Compound, Symmetry, System, Functional, Result
Cu2HfGa, P63/mmc, -, r2SCAN, net magnetization 0.00 μB/atom
Ni3MnZrSc, "R3m, No. 160", (01-15) slab, r2SCAN, γ_surf 1.96 J/m²
InCdAgS3, "Cm, No. 8", -, r2SCAN, volumetric mass density 4.79 g/cc; decomposition energy (negative if stable) 16 meV per atom; atomization energy per atom 3.16 eV atom⁻¹
BiGdTe3, "R3m, No. 160", -, r²SCAN+rVV10, mean atomic volume 34.9 Å3/atom